trigonal Al3PAsSb in P3m1, +0.8% isotropic strain within the (11-20) plane
functional: GGA-PBEsol
frequency of the lowest Γ-point optical mode (negative values denote imaginary frequencies): 52.45 cm⁻¹
lattice thermal conductivity (κxx + κyy + κzz)/3 at 300 K: 26.50 W/(m K)
κL perpendicular to c at 300 K: 30.38 W/(m K)
c-axis lattice thermal conductivity at 300 K: 18.74 W/(m K)
average lattice thermal conductivity of the isotopically pure crystal at 300 K: 26.84 W/(m K)

orthorhombic Rb2CuBi in Cmcm
functional: HSE
frequency of the lowest Γ-point optical mode (negative values denote imaginary frequencies): 34.57 cm⁻¹

rhombohedral Ag2ScInBr6 in R3
functional: optPBE-vdW
frequency of the lowest Γ-point optical mode (negative values denote imaginary frequencies): 31.78 cm⁻¹

BaMg4Ge2Si in P4/mmm
functional: GGA-PBEsol
frequency of the lowest Γ-point optical mode (negative values denote imaginary frequencies): 73.92 cm⁻¹

CdCN2 in R-3m, +3.6% shear strain between [11-20] and [1-100]
functional: HSE
frequency of the lowest Γ-point optical mode (negative values denote imaginary frequencies): 164.3 cm⁻¹

BaSrAg2P2 in P-3m1
functional: PET-MAD-S 1.6 (machine-learned potential)
frequency of the lowest Γ-point optical mode (negative values denote imaginary frequencies): 75.48 cm⁻¹

trigonal Mg3STe2 in P-3m1, +2% isotropic strain within the (10-10) plane
functional: GGA-PBEsol
frequency of the lowest Γ-point optical mode (negative values denote imaginary frequencies): 60.06 cm⁻¹

rhombohedral manganese (Mn) in R-3m, +2% isotropic strain within the (0001) plane
functional: r²SCAN
frequency of the lowest Γ-point optical mode (negative values denote imaginary frequencies): 89.02 cm⁻¹